Computed values

[HSE03] monoclinic chromium phosphorus tetrasulfide (C2/m), freestanding sheet, 1-layer-thick film (remark: doubtful: the run may have ended in a false, metastable or unconverged electronic or spin state): IP = 6.48 eV
[PBE] InAlPAs (R3m), (11-20) surface, 4.1 Å film: IP = 5.57 eV
[RPBE+D3+SOC] ordered Ga₀.₈Al₀.₂P, (100)-oriented slab, film thickness ~9 Å, {310}-oriented with respect to the parent cubic axes: IP = 4.56 eV
[SCAN] rhombohedral Cd₃Zn₂S₃Se₂ (R3m), (112̄0) surface, 8.1 Å thin film: IP = 6.16 eV
[TPSS] orthorhombic BAl₂As₂Sb (Imm2), (100) surface, 3.9 Å thin film: IP = 5.41 eV
[HSE06] gallium(III) antimonide, (110)-oriented slab, thickness ~9 Å, As replacing the outermost Sb atoms: IP = 5.08 eV
[PBE] Si₅GeP₆, freestanding sheet: IP = 5.82 eV
[LDA] galena (lead monosulfide) (Fm3̄m), (001) surface, 11.8 Å thin film: IP = 4.56 eV [experiment: PbS (Fm-3m): ionisation energy 5 eV (photoemission threshold)]